Formula & System & Theory & Remark & Thermochemical threshold at 0 K [eV] \\
\hline
dissociative attachment process e + AlBr2 → Br⁻ + AlBr in the gas phase & - & PBE0-D3(BJ)//ωB97X-D3(BJ) & not checked against measurements & -0.77 \\
gas-phase dissociative electron attachment e⁻ + InMe2(OiPr) → InMe2 + OiPr⁻ & - & CCSD(T)//ωB97X-D3(BJ) & not checked against measurements & 1.78 \\
the gas-phase ion-pair formation e⁻ + SeH(NMe2) → Se(NMe2)⁺ + H⁻ + e⁻ & - & CCSD(T)//ωB97X-D3(BJ) & not checked against measurements & 9.64 \\
the gas-phase ion-pair formation e⁻ + MoF2Cl → MoFCl⁺ + F⁻ + e⁻ & - & CCSD(T)//ωB97X-D3(BJ) & not checked against measurements & 10.68 \\
SnI(g) + e⁻ → Sn(g) + I⁻(g) & - & CCSD(T)//ωB97X-D3(BJ) & not checked against measurements; an atom's spin-orbit lowering may be too small & -0.27 \\
gas-phase DEA pathway of AlH(NCO) with AlH⁻ as the ionic fragment and NCO as the neutral fragment & - & r2SCAN-D4//ωB97X-D3(BJ) & not checked against measurements & 3.63 \\
dissociative attachment process e + RuH2F → H⁻ + RuHF in the gas phase & - & r2SCAN-D4//ωB97X-D3(BJ) & not checked against measurements; a species has a lower, rearranged form; a ground state's spin is unsure & 1.79 \\
electron-impact ion-pair formation from gas-phase CoS2 giving CoS⁺ and S⁻ & - & PBE0-D3(BJ)//ωB97X-D3(BJ) & not checked against measurements; a ground state's spin is unsure & 8.94 \\
dissociative attachment of a free electron to MnCl(CO)2 (gas phase, products Mn(CO)2⁻ and Cl) & - & CCSD(T)//ωB97X-D3(BJ) & not checked against measurements; a ground state's spin is unsure & 3.65 \\
the gas-phase dissociative ionization e⁻ + LuOCl → LuCl⁺ + O + 2 e⁻ & - & r2SCAN-D4//ωB97X-D3(BJ) & not checked against measurements & 12.94 \\
gas-phase ion-pair dissociation e⁻ + CH2SiH3 → SiH3CH⁺ (rearranged) + H⁻ + e⁻ & parent molecule: silylmethyl radical & B2GP-PLYP-D3(BJ)//ωB97X-D3(BJ) & not checked against measurements & 10.44 \\
gas-phase dissociative electron attachment e⁻ + GaMe2(O2CH) → GaMe(O2CH) + CH3⁻ & - & B2GP-PLYP-D3(BJ)//ωB97X-D3(BJ) & not checked against measurements & 3.35 \\
gas-phase dissociative electron attachment e⁻ + Ti(MeCp)F3 → Ti(MeCp)F2 + F⁻ & - & B2GP-PLYP-D3(BJ)//ωB97X-D3(BJ) & not checked against measurements & 2.07 \\
the gas-phase dissociative electron attachment e⁻ + TiF(OH)2 → TiF(OH)⁻ + OH & - & r2SCAN-D4//ωB97X-D3(BJ) & not checked against measurements & 4.63 \\
gas-phase electron-impact dissociative ionization IrS3 + e⁻ → IrS2⁺ (rearranged) + S + 2e⁻ & - & CCSD(T)//ωB97X-D3(BJ) & not checked against measurements; a large triples correction; a ground state's spin is unsure & 12.75 \\
the gas-phase dissociative ionization e⁻ + TeF4 → TeF3 + F⁺ + 2 e⁻ & - & PBE0-D3(BJ)//ωB97X-D3(BJ) & not checked against measurements & 21.65 \\